Calculated properties

Crystal & System & Functional & Mean atomic charge of Mg from Bader analysis [e] & Mean atomic charge of Hf from Bader analysis [e] & Mean atomic charge of Zr from Bader analysis [e] & Mean atomic charge of O from Bader analysis [e] \\
\hline
Mg-doped polar orthorhombic Hf$_{0.5}$Zr$_{0.5}$O$_2$ (Pca2₁) with Mg on 3.12% of cation sites and charge-compensating vacancies on 1.56% of O sites & ε$_{xx}$ = ε$_{yy}$ = +1% referred to the polar phase's (111) plane, this phase's own lowest-energy orientation, one SQS realization, Zr$_{16}$Hf$_{15}$MgO$_{63}$ & r²SCAN+rVV10 & 1.77 & 2.73 & 2.69 & -1.36 \\